(101)-oriented alpha-cristobalite SiO₂ with a silanol number of 4.9 OH/nm2 (all single silanols), reaction B-O-H* + GaMe3 → B-O-GaMe2* + CH4 (next cycle's ligand exchange; following O-H* + BCl3 → O-BCl2* + HCl and then O-BCl2* + H2O → O-BCl(OH)* + HCl and then O-BCl(OH)* + H2O → O-B(OH)2* + HCl; the grafted B is bonded to one O of the surface), simulation box cross-sectional area: 1.63 nm2 by HSE06-D3(BJ)//r2SCAN+rVV10 with a ωB97M-V cluster correction (remark: r2SCAN+rVV10 missed its lab check on barriers) => activation energy Ea measured from the adsorbed state 1.14 eV, saddle-point energy relative to the reactant asymptote 0.28 eV, activation barrier for the reverse reaction, starting from the adsorbed products 1.68 eV, overall barrier for reaction and desorption, taken as the largest uphill energy difference from any earlier to any later state 1.14 eV
Si(100)-(2×1) slab fully H-capped at the dimers, one H per dimer atom, etch step (*Si)2(*SiH)SiH + H2O(g) + H2O(g) → (*Si)2SiH(OH) + *SiH2 + H2O(g) (H2O breaking the Si-Si dimer bond, with a second H2O as the proton's relay), periodic surface cell, 1.18 nm² in area by ωB97M-V//r2SCAN+rVV10 with a CCSD(T) cluster correction (remark: r2SCAN+rVV10 missed its lab check on barriers) => Ea from the adsorbed state 1.52 eV, effective barrier including desorption, defined as the largest rise from any state to a later state 1.52 eV
H-terminated Ge(111) with one H per top-layer Ge atom, reaction Ge-H* + WF6 → Ge-WF5* + HF (ligand exchange on a hydrogen-ended surface), slab model with a 1.25 nm² lateral cell by HSE06-D3(BJ)//r2SCAN+rVV10 with a ωB97M-V cluster correction (remark: not checked against measurements; its electronic state is in doubt) => Ea from the adsorbed state 1.83 eV, energetic span of the reaction path, desorption included (largest rise from any state to a later one) 1.83 eV